Calculated properties

formula; symmetry; system; functional; remark; result
4H-SiC; P63mc; Si on C's site next to interstitial O, 4H polytype, charge +2, C1 symmetry, local vibrational mode: the 5th highest of 5, shared by the defect's O and Si, in a phonon gap; r²SCAN; its lab check passed, but had no case like this; "Δω_harm (²⁸Si→³⁰Si at defect Si) -3.8 cm-1; isotope shift of the harmonic wavenumber (³⁰Si in place of ²⁸Si at a Si 2.19 Å from the defect's Si) -1.5 cm-1"
c-Si; -; H-C pair (H(i)–C(i)), charge -1, C1 symmetry, local vibrational mode: the highest of 6, mainly a stretch of C-H; r²SCAN; -; "harmonic frequency shift on replacing the defect's hydrogen with deuterium -781.1 cm-1; H/D wavenumber ratio in the harmonic approximation on deuteration of the defect 1.364; harmonic isotopic shift Δν relative to ¹²C on ¹³C labeling of the defect's C atom -8.2 cm-1"
β-Si3N4; -; C-C pair (C(Si)–C(Si)), charge +1, Cs symmetry, local vibrational mode: the 5th highest of 5, mainly a stretch of N-C, in a phonon gap; r²SCAN; "its lab check passed, but had no case like this; may lie within the host's longitudinal optical band"; harmonic isotopic shift Δν of the doubly labelled ¹³C₂ defect relative to the ¹²C₂ defect -6.4 cm-1
α-Al2O3; R-3c; C on O's site next to a vacancy of O, charge 0, C1 symmetry, local vibrational mode: the highest of 2; r²SCAN; its lab check passed, but had no case like this; harmonic isotopic shift Δν relative to ¹²C on ¹³C labeling of the defect's C atom -34.0 cm-1
monoclinic HfO2; -; H-Si pair (H(i)–Si(Hf)), charge +1, C1 symmetry, local vibrational mode: the 5th highest of 6, mainly a stretch of O-Si; r²SCAN; "its lab check passed, but had no case like this; may lie within the host's longitudinal optical band"; "Δω_harm (²⁸Si→³⁰Si at defect Si) -11.1 cm-1; harmonic wavenumber shift Δν for ¹⁸O-for-¹⁶O substitution at one oxygen atom 1.66 Å from the defect's silicon -18.4 cm-1"
low quartz (SiO2); -; H-Ge pair (H(i)–Ge(Si)), charge +1, C1 symmetry, local vibrational mode: the highest of 2, mainly a stretch of O-H; r²SCAN; rough, as the stretch pulls hard on its neighbours; "harmonic frequency shift on replacing the defect's hydrogen with deuterium -874.6 cm-1; H/D wavenumber ratio in the harmonic approximation on deuteration of the defect 1.371; harmonic wavenumber shift Δν for ¹⁸O-for-¹⁶O substitution at one oxygen atom 0.99 Å from the defect's hydrogen -11.0 cm-1"
wurtzite GaN; P63mc; B on Ga's site, charge 0, C3v symmetry, local vibrational mode: the 4th highest of 4, in a phonon gap; r²SCAN; its lab check passed, but had no case like this; Δω_harm (¹¹B→¹⁰B at defect B) 4.3 cm-1